According to transition-state theory on rev-vdW-DF2//r2SCAN+rVV10, the reaction N-H* + ZrCp(NMe2)3 → N-Zr(C5H5)(NMe2)2* + HNMe2 (first ligand exchange) on low-cristobalite SiO2(101) carrying 4.9 NH2 per 100 Å² (simulation cell of area 1.63 nm²) (remark: r2SCAN+rVV10 missed its lab check on barriers; the surface is metastable, as it has a lower form) has a lg(k/s⁻¹) for passage over the barrier from the adsorbed state at 100 °C of 7.3, a lg(k/s⁻¹) for passage over the barrier from the adsorbed state at 200 °C of 8.3, a lg(k/s⁻¹) for passage over the barrier from the adsorbed state at 300 °C of 9.0 and a lg(k/s⁻¹) for passage over the barrier from the adsorbed state at 400 °C of 9.5.
According to transition-state theory on HSE06-D3(BJ)//r2SCAN+rVV10 with a ωB97M-V cluster correction, the reaction N-H* + N-InMe2* → (N)2InMe* + CH4 (later ligand exchange; following N-H* + InMe3 → N-InMe2* + CH4; the grafted In is bonded to one N and two NH2 of the surface) on β-Si3N4(0001) with 6.0 NH2 and 6.0 NH per nm² (1.50 nm² cell) (remark: r2SCAN+rVV10 missed its lab check on barriers) has a decimal log of the per-second rate constant for surmounting the reaction barrier at 100 °C of -6.1, a decimal log of the per-second rate constant for surmounting the reaction barrier at 200 °C of -2.1, a decimal log of the per-second rate constant for surmounting the reaction barrier at 300 °C of 0.5 and a decimal log of the per-second rate constant for surmounting the reaction barrier at 400 °C of 2.3.
According to transition-state theory on r2SCAN+rVV10, the etch step (*Ge)2(*GeH)Si(OH) + HF(g) + H2O(g) → (*Ge)2SiF(OH) + *GeH2 + H2O(g) (HF breaking the Si-Ge dimer bond, with H2O as the proton's relay) on Si0.5Ge0.5(100), with OH on each dimer's Si and H on its Ge, on alternate sides of the row (at the Si that starts bonded to O at 1.66, Ge at 2.39, Ge at 2.39 and Ge at 2.46 Å, whose 2.46 Å bond breaks, 1.22 nm² cell) (remark: this method missed its lab check on barriers; one random arrangement of the alloy) has a log10 of the rate constant in s⁻¹ for passage from the adsorbed state through the TS at 25 °C of -3.0, a log10 of the rate constant in s⁻¹ for passage from the adsorbed state through the TS at 250 °C of 2.7 and a log10 of the rate constant in s⁻¹ for passage from the adsorbed state through the TS at 600 °C of 5.6.